Computed values

According to r²SCAN, LaPt₅ (P6/mmm, no. 191) has an intrinsic resistivity at 300 K of 23.4 micro-ohm cm.
According to GGA-PBEsol, GaB2N2P (P3m1) has a bulk modulus B of 200 GPa.